DFT results

With HSE06 ΔSCF on r2SCAN+rVV10 geometries, we obtain for a surface Zn atom (bonded to 3 O, and to N of the adsorbate; 1.6 Å below the adsorbate-free surface's top heavy atom) beside reacted ZrCp(NMe2)3 (split into C9H17N2Zr (on O and Zn) and C2H6N (on Ga)) on bare non-crystalline InGaZnO4 (θ = 0.86 nm⁻²) (remark: its lab check passed, but had no case like this; one small patch, and a learned potential made the glass; other products may be lower) a XPS chemical shift of Zn 2p3/2 from the substrate component of -0.08 eV.